r²SCAN ΔSCF on r²SCAN+rVV10 geometries gives a surface Al atom (bonded to 3 N, and to O of the adsorbate; level with the adsorbate-free surface's top heavy atom) beside reacted AlMe2(OiPr) (split into C4H10AlO (on Al and N) and CH3 (on Al)) on clean AlN(10-10) surface (adsorption density 0.59 nm⁻²) (remark: its lab check passed, but had no case like this; its calibration, in a metal, may not carry over; other products may be lower) an EB(Al 2p3/2) (adsorbate-free surface E_vac = 0, calibrated to one experimental line) of 77.96 eV.